DFT results

r²SCAN run on Ruddlesden-Popper Ba2SnO4 in I4/mmm, Na substituting for Sn, 1 in 5 finished: M_tot per cell = 3 μ_B
revTPSS run on Zn3S2Te in P3m1, #156, iodine-on-sulfur substitution (I_S) (site 1 of 2), 25% I substitution (remark: doubtful: the moment doesn't fit the electron count, so bands are partly filled on this k-mesh) finished: M_tot per cell = 0.858 μ_B, maximum spin magnetic moment on a single atom = 0.210 μ_B